{"formula": "InKCs₂BrCl₃", "sg": "Pm", "xc": "HLE16", "remark": "doubtful", "mh* (harmonic average over directions) [m_0]": 2.545}
{"formula": "CuSiSO₂", "sg": "Pmc2₁", "case": "at 4 GPa", "xc": "r2SCAN+D3(BJ)", "volumetric change [%]": -8.178}
{"formula": "Ge₇C", "sg": "Amm2", "case": "+1.6% biaxial strain in the (001) plane, other dimensions held", "xc": "PET-MAD-S 1.6 (machine-learned potential)", "remark": "without LO-TO splitting", "maximum zone-center phonon frequency (no LO-TO splitting) [cm-1]": 527}
{"formula": "Rb2YSbTe4", "sg": "P2/m", "xc": "DFT (PBEsol)", "lowest Γ-point phonon frequency excluding acoustic modes (imaginary reported as negative) [cm-1]": 37.63, "average high-frequency dielectric constant": 9.239, "mean long-wavelength refractive index": 3.040}
{"formula": "B₅PAs₂Sb₂", "sg": "Imm2", "xc": "DFT (PBEsol)", "heat of formation [eV atom⁻¹]": 0.10}
{"formula": "AlWV₄", "sg": "P4/mmm", "xc": "optB86b-vdW", "DOS within ~0.4 eV of EF [states/eV per atom]": 0.989}
{"formula": "KRbBr₂", "sg": "R3̄m", "xc": "r2SCAN meta-GGA", "static k value": 4.8}
{"formula": "AlGa₆P₃As₄", "sg": "R3m", "xc": "HSE06 hybrid DFT", "calculated direct band gap [eV]": 1.803}
{"formula": "RhPdYMg", "sg": "F4̄3m", "xc": "OFR2", "heat of formation [eV atom⁻¹]": -0.69}
{"formula": "InCuMg₂S₄", "sg": "I4̄2m", "xc": "DFT-LDA", "electron effective mass [m_0]": 0.18}
{"formula": "Nb₂Hf₂CN₃", "sg": "Pmmm", "xc": "PET-OMAD-S (machine-learned potential)", "heat of formation [eV atom⁻¹]": -1.44}
{"formula": "Bi₂PbCd", "sg": "I4̄2d", "xc": "OFR2", "volume [Å³/atom]": 38.7}